Calculations on rhombohedral Al₄NiLaGe₂ (space group R3̄m) (+2% (0001) biaxial strain) with HSE06 yield a density of states within about 0.2 eV of the Fermi level of 0.185 states/eV per atom, an energy relative to the unstrained cell of 9.357 meV/atom and a mean in-plane stress, positive in tension of 3.700 GPa. With EV93, we obtain for rhombohedral ZrTe₂ (space group R3̄m) a density of states within about 0.2 eV of the Fermi level of 0.305 states/eV per atom. With GAM, we obtain for orthorhombic Co₂MoW₂Ta (space group Fmm2) a density of states within about 0.2 eV of the Fermi level of 0.953 states/eV per atom. With PBEsol, we obtain for YLaAl2Si2 (space group P-3m1) (on the lattice of CaLaAl2Si2) a density of states within about 0.2 eV of the Fermi level of 0.278 states/eV per atom, a Drude plasma energy (mean over directions) of 2.699 eV, a Drude plasma energy (along c) of 2.360 eV, a resistivity times mean free path, ρλ (mean over directions) of 35.55 10⁻¹⁶ Ω m², a resistivity times mean free path, ρλ (in the basal plane) of 32.25 10⁻¹⁶ Ω m² and a resistivity times mean free path, ρλ (along c) of 44.71 10⁻¹⁶ Ω m². Calculations on tetragonal Zn₂Ag₂Y (space group I4/mmm) ((110)-plane biaxial strain: +2.4%, cell clamped out of plane) with r2SCAN+D3(BJ)-ATM+SOC yield a density of states within about 0.2 eV of the Fermi level of 0.507 states/eV per atom. With rVV10+SOC, we obtain for trigonal ReSeTe (space group P3m1) a density of states within about 0.2 eV of the Fermi level of 0.784 states/eV per atom. Calculations on orthorhombic Ni₄PdCo (space group Cmmm) with PBEsol yield a density of states within about 0.2 eV of the Fermi level of 1.370 states/eV per atom, a spin polarisation near the Fermi level of -79.18 %, a shear modulus (Hill average) of 105.0 GPa, a Young's modulus (Hill average) of 272.3 GPa, a largest spin moment on one atom of 1.849 μB and a Poisson's ratio (Hill average) of 0.297. With rMS-RPBEl, we obtain for Sc2CH2 (space group P-3m1) (+1% biaxial strain in the (0001) plane, other dimensions held) a density of states within about 0.2 eV of the Fermi level of 0.119 states/eV per atom, an energy relative to the unstrained cell of 1.667 meV/atom and a mean in-plane stress, positive in tension of 2.880 GPa. Calculations on RuPb (space group Pm-3m) with r2SCAN-L (remark: doubtful) yield a density of states within about 0.2 eV of the Fermi level of 0.295 states/eV per atom. Calculations on tetragonal CaBaSi₄ (space group I4̄m2) with LDA yield a density of states within about 0.2 eV of the Fermi level of 0.286 states/eV per atom. With r2SCAN, we obtain for hexagonal ZnLaSi (space group P6̄m2) (+3% (0001) biaxial strain) a density of states within about 0.2 eV of the Fermi level of 0.632 states/eV per atom, a mean Fermi velocity of 3.595 10⁵ m/s, an energy relative to the unstrained cell of 22.92 meV/atom and a mean in-plane stress, positive in tension of 5.178 GPa. Calculations on tetragonal SnMoY (space group P4/nmm) with r2SCAN+rVV10 yield a density of states within about 0.2 eV of the Fermi level of 0.962 states/eV per atom. With PBEsol+SOC, we obtain for cubic Al₄NiCo₃ (space group Im3̄m) a density of states within about 0.2 eV of the Fermi level of 0.596 states/eV per atom, a largest spin moment on one atom of 0.243 μB and a largest orbital moment on one atom, in size of 0.012 μB. With PBEsol, we obtain for tetragonal NiRu₅ (space group P4/mmm) (constrained to the Fe₅Ni lattice) a density of states within about 0.2 eV of the Fermi level of 0.899 states/eV per atom. Calculations on MAX-phase GaNb₂C (+2.4% (101̄0) biaxial strain) with GAM yield a density of states within about 0.2 eV of the Fermi level of 0.417 states/eV per atom, an energy relative to the unstrained cell of 16.97 meV/atom and a mean in-plane stress, positive in tension of 7.908 GPa. Calculations on cubic Ir₂Si (space group Fm3̄m) with r2SCAN+SOC yield a density of states within about 0.2 eV of the Fermi level of 0.789 states/eV per atom.